Calculated properties

| formula | symmetry | case | theory | remark | result |
|---|---|---|---|---|---|
| Ge3 Ni1 Pd3 Pt2 | Pm | Zn_Pt (4-fold site), 1 out of 8 | r2SCAN+SOC | doubtful: it includes the strain energy of another functional's geometry | substitution energy E_sub 0.9 eV |
| Mg1 O6 Ti2 Zn1 | R3 | - | PET-MAD-S 1.6+D3(BJ) (machine-learned potential) | - | GH 80.99 GPa; Young's modulus (Voigt–Reuss–Hill average) 211.1 GPa; mixing energy relative to ZnTiO3 and MgTiO3 in the R-3 structure -1.957 meV atom⁻¹; ν_VRH 0.303; longitudinal acoustic velocity (polycrystalline average) 7.887 km/s; transverse acoustic velocity vT in polycrystalline form 4.193 km/s |
| Ca2Zn3Ga4Al | P-4m2 | neutral Ca interstitial, 30-atom cell, from the pure elements | GGA-PBEsol | - | defect formation enthalpy ΔHf 2.4 eV |
| Lu1 Pd2 Sc1 | Immm | - | r²SCAN | - | average volume per atom 19 A^3/atom |
| As2 S1 Te2 | R-3m | - | PET-OMat-S+D3(BJ) (machine-learned potential) | without LO-TO splitting | top zone-centre optical mode 249 cm⁻¹ |
| Ge11 Si1 | R3 | - | r²SCAN | - | a-axis lattice constant 6.888 Å; c lattice constant 19.71 Å |
| Ag1 Cu1 Sn1 Te3 | P2_1/m | (010)-oriented surface, d_slab = 6.4 Å | PET-OMat-S (machine-learned potential) | - | γ_surf 0.3 J m⁻² |
| Hf1 Ru1 Si1 | Pnma | - | GGA-PBEsol | without LO-TO splitting | top zone-centre optical mode 407 cm⁻¹ |
| N4 Sc3 Ti2 | C2/m | - | r²SCAN | - | a-axis lattice constant 5.367 Å; b 3.099 Å; c lattice constant 12.90 Å; ρ 4.478 g cm⁻³; avg. NN distance rNN 2.163 Å; mean separation ⟨d⟩ between titanium and its 6 closest neighbors 2.155 Å |
| Al1 Bi1 O6 Ru2 | R3 | In_Al, 1 out of 4 | GGA-PBEsol | - | electronic DOS in a window of about ±0.4 eV centered on the Fermi energy 0.570 states/eV per atom; spin polarization near EF -35.96 %; total spin moment ms of the cell 7.492 μB; largest on-site spin moment 0.607 μB |
| Fe1 Pd1 Rh1 | P4/nmm | (100)-oriented surface, d_slab = 6.7 Å | HSE | doubtful: it includes the strain energy of another functional's geometry | γ_surf 1.8 J m⁻² |
| Co7 Nb4 Ti2 | R3m | Hf_Ti (15-fold site), 1 out of 8 | GGA-PBEsol | - | electronic DOS in a window of about ±0.4 eV centered on the Fermi energy 1.245 states/eV per atom; spin polarization near EF -5.85 %; total spin moment ms of the cell 7.244 μB; largest on-site spin moment 0.813 μB |
| Cd2 Se1 Te1 | P4/nmm | Ga_Cd (next to 1 Se and 5 Te), 12.5% Ga substitution | HSE | - | electronic DOS in a window of about ±0.4 eV centered on the Fermi energy 0.104 states/eV per atom |
| Sr3In2P4 | Pnnm | (001) surface, 6.4 Å film | r2SCAN+D4 | - | electron affinity χ 3.7 eV |
| La5 Pb3 S1 | P6_3/mcm | S_i^{×}, supercell of 36 atoms | GGA-PBEsol | - | electronic DOS in a window of about ±0.4 eV centered on the Fermi energy 0.707 states/eV per atom |
| Al1 C1 Ta2 | R3m | H_i^{×}, 28-atom simulation cell, with respect to the elemental phases | r2SCAN+SOC | doubtful: it includes the strain energy of another functional's geometry | defect formation enthalpy ΔHf 0.2 eV |